Simulation summary

| formula | space group | system | method | remark | result |
|---|---|---|---|---|---|
| NaLiAg₂HfS₄ | No. 111 | -1% biaxial strain parallel to (001) | r²SCAN | - | lowest optical-branch frequency at the BZ center (negative for an imaginary mode) 36.25 cm⁻¹; average ε_∞ 4.136; orientationally averaged refractive index in the long-wavelength limit 2.034; optical anisotropy Δn (n_e − n_o) -0.173 |
| AlB₂Sb₃ | No. 156 | - | PBEsol | - | lowest optical-branch frequency at the BZ center (negative for an imaginary mode) 49.36 cm⁻¹ |
| Mg₂Zn₅S₅Te₂ | No. 160 | - | PET-OMat-S (machine-learned potential) | - | lowest optical-branch frequency at the BZ center (negative for an imaginary mode) 29.16 cm⁻¹ |
| Ge2Si | I-4m2 | - | PBEsol | - | lowest optical-branch frequency at the BZ center (negative for an imaginary mode) 79.91 cm⁻¹; directionally averaged lattice thermal conductivity κ_L at room temperature 47.50 W m⁻¹ K⁻¹; phonon thermal conductivity perpendicular to the c-axis at room temperature 51.20 W m⁻¹ K⁻¹; average lattice thermal conductivity of the isotopically pure crystal at room temperature 54.13 W m⁻¹ K⁻¹ |
| α-cristobalite-like CO₂ | - | - | r²SCAN | - | lowest optical-branch frequency at the BZ center (negative for an imaginary mode) 164.9 cm⁻¹; directionally averaged lattice thermal conductivity κ_L at room temperature 50.06 W m⁻¹ K⁻¹; phonon thermal conductivity perpendicular to the c-axis at room temperature 49.22 W m⁻¹ K⁻¹; lattice thermal conductivity in the c direction at room temperature 51.74 W m⁻¹ K⁻¹; average lattice thermal conductivity of the isotopically pure crystal at room temperature 50.18 W m⁻¹ K⁻¹ |
| KNaCdO2 | C2/m | on the lattice of RbNaCdO2 | B3LYP | - | lowest optical-branch frequency at the BZ center (negative for an imaginary mode) 37.69 cm⁻¹ |
| NbGa | No. 63 | -0.5% biaxial strain parallel to (010) | PBEsol | - | lowest optical-branch frequency at the BZ center (negative for an imaginary mode) 94.49 cm⁻¹ |
| ordered Ca₂NCl₀.₅I₀.₅ | No. 187 | under 4 GPa pressure | r²SCAN | - | lowest optical-branch frequency at the BZ center (negative for an imaginary mode) 74.85 cm⁻¹ |
| GaAlBSb₃ | No. 20 | - | PBEsol | - | lowest optical-branch frequency at the BZ center (negative for an imaginary mode) 55.97 cm⁻¹; directionally averaged lattice thermal conductivity κ_L at room temperature 20.43 W m⁻¹ K⁻¹; average lattice thermal conductivity of the isotopically pure crystal at room temperature 20.85 W m⁻¹ K⁻¹ |
| KRhO₂ | No. 160 | - | PBEsol | - | lowest optical-branch frequency at the BZ center (negative for an imaginary mode) 126.1 cm⁻¹; average ε_∞ 6.592; orientationally averaged refractive index in the long-wavelength limit 2.568 |
| Hf₂Pb | No. 63 | in the Ti₂Pb lattice | MACE-MPA-0 (machine-learned potential) | - | lowest optical-branch frequency at the BZ center (negative for an imaginary mode) 64.28 cm⁻¹ |
| ScCuAl₂ | No. 123 | - | AM05 | - | lowest optical-branch frequency at the BZ center (negative for an imaginary mode) 129.1 cm⁻¹ |
| AgCu2I4 | P-42m | -1.2% biaxial strain in the (001) plane | r²SCAN | - | lowest optical-branch frequency at the BZ center (negative for an imaginary mode) 41.31 cm⁻¹ |
| Ir₂CuZn₃ | No. 65 | - | r²SCAN | - | lowest optical-branch frequency at the BZ center (negative for an imaginary mode) 56.79 cm⁻¹ |
| ordered PbCdS₁.₅Se₀.₅ | No. 166 | - | HSE06 | - | lowest optical-branch frequency at the BZ center (negative for an imaginary mode) 44.57 cm⁻¹ |
| InGeCrF₆ | No. 143 | - | r²SCAN+rVV10 | doubtful | lowest optical-branch frequency at the BZ center (negative for an imaginary mode) 56.78 cm⁻¹ |